| compound | space group | method | atomic volume [Å3/atom] |
|---|---|---|---|
| Cs2CaCdCl6 | Fm-3m | r2SCAN+rVV10 | 29.6 |
| Pd2AgSe | Cmcm | r²SCAN | 16.8 |